product complex (PC) of WCl₅(g) + Si(OSiH₃)₃(g) → WCl₄(g) + SiCl(OSiH₃)₃(g), triplet; second reactant: a molecular model of an E′ centre, which is a threefold Si with an unpaired electron; surface modeled: silica; r²SCAN-D4//ωB97X-D3(BJ) (remark: not checked against measurements; strong spin-orbit coupling is left out); enthalpy relative to the separated reactants at 298 K -245.1 kJ mol⁻¹
pre-reaction complex of the gas-phase ligand exchange Rh(CH₃)Cl₂ + Al(CH₃)₃ → Rh(CH₃)₂Cl + Al(CH₃)₂Cl, triplet; ωB97M-V//ωB97X-D3(BJ) (remark: not checked against measurements); enthalpy relative to the separated reactants at 298 K -53.3 kJ mol⁻¹
the reactant complex of the gas-phase ligand exchange TaH2Br3 + BH3 → TaH3Br2 + BH2Br, singlet; r²SCAN-D4//ωB97X-D3(BJ) (remark: not checked against measurements); enthalpy relative to the separated reactants at 298 K -172.1 kJ mol⁻¹
pre-reaction complex of the gas-phase ligand exchange MoCl₅ + Al(C₂H₅)₃ → Mo(C₂H₅)Cl₄ + Al(C₂H₅)₂Cl, doublet; PW6B95-D3(BJ)//ωB97X-D3(BJ) (remark: not checked against measurements); enthalpy relative to the separated reactants at 298 K -45.9 kJ mol⁻¹
product complex of the gas-phase ligand exchange Ir(acac)(CO)2 + TiCl4 → IrCl(CO)2 + Ti(acac)Cl3, singlet; acac: acetylacetonate; ωB97M-V//ωB97X-D3(BJ) (remark: not checked against measurements); enthalpy relative to the separated reactants at 298 K -95.3 kJ mol⁻¹
intermediate in the formation of MoO(NH₂NH)Cl₂ and HCl from MoOCl₃ and N₂H₄ by vapor-phase protonolysis, doublet, whose only reacting bonds are the old H-N and the new Mo-N, off the path; PW6B95-D3(BJ)//ωB97X-D3(BJ) (remark: not checked against measurements); enthalpy relative to the separated reactants at 298 K -29.2 kJ mol⁻¹
the reactant complex of the gas-phase ligand exchange Rh(CH2CHCH2)(CO)2 + In(CH3)3 → Rh(CH3)(CO)2 + In(CH2CHCH2)(CH3)2, singlet; r²SCAN-D4//ωB97X-D3(BJ) (remark: not checked against measurements); enthalpy relative to the separated reactants at 298 K -51.4 kJ mol⁻¹
complex of Rh(CH₃)F₅ with In(CH₃)₂F formed when RhF₆ and In(CH₃)₃ exchange ligands in the gas phase, quartet; ωB97M-V//ωB97X-D3(BJ) (remark: not checked against measurements); enthalpy relative to the separated reactants at 298 K -519.6 kJ mol⁻¹
the product complex of the gas-phase abstraction Cu(iPr-amd) + NH2 → Cu(CH3CH(CH3)NC(CH3)NC(CH3)CH3) + NH3, doublet; iPr-amd: N,N'-diisopropylacetamidinate; PBE0-D3(BJ)//ωB97X-D3(BJ) (remark: not checked against measurements); enthalpy relative to the separated reactants at 298 K -225.1 kJ mol⁻¹
product complex of the gas-phase abstraction TiCpCl3 + GeH3 → TiCpCl2 + GeH3Cl, doublet; PW6B95-D3(BJ)//ωB97X-D3(BJ) (remark: not checked against measurements); enthalpy relative to the separated reactants at 298 K -106.8 kJ mol⁻¹
SnCl₂·(CH₃)₃CNH₂ reactant complex preceding gas-phase protolysis to Sn((CH₃)₃CNH)Cl + HCl, singlet; PBE0-D3(BJ)//ωB97X-D3(BJ) (remark: not checked against measurements); enthalpy relative to the separated reactants at 298 K -110.7 kJ mol⁻¹
intermediate of the gas-phase ligand exchange MoCl₅ + Al(N(CH₃)₂)3 → Mo(N(CH₃)₂)Cl₄ + Al(N(CH₃)₂)2Cl, doublet, with both the old and the new bonds; PW6B95-D3(BJ)//ωB97X-D3(BJ) (ωB97X-V for some structures) (remark: not checked against measurements); enthalpy relative to the separated reactants at 298 K -154.1 kJ mol⁻¹